Calculated properties

Crystal, Symmetry, Case, Theory, Surface energy σ [J/m2]
Y7Pd2Se2 (yttrium palladium selenide), Imm2, "(010)-oriented surface, 7.6 Å thick", GGA-PBEsol, 1.48